First-principles data

iron cluster (n = 5) on a graphene support, most favorable lying-down configuration by r²SCAN+rVV10 → shortest Fe-Fe distance within the cluster 2.30 Å, shortest distance to a surface C atom 2.13 Å, net Bader charge on the cluster 1.30 e, net Hirshfeld spin moment on the cluster 16.9 μB, adhesion energy against the free cluster frozen in this shape (positive if bound) 1.54 eV
Fe_3 on clean Ti-terminated TiN(111), most favorable lying-down configuration by DFT-PBEsol (remark: the slab's magnetism may be an artefact) → shortest Fe-Fe distance within the cluster 2.29 Å, shortest distance to a surface Ti atom 2.49 Å, net Bader charge on the cluster -1.58 e, net Hirshfeld spin moment on the cluster 7.2 μB, adhesion energy against the free cluster frozen in this shape (positive if bound) 9.21 eV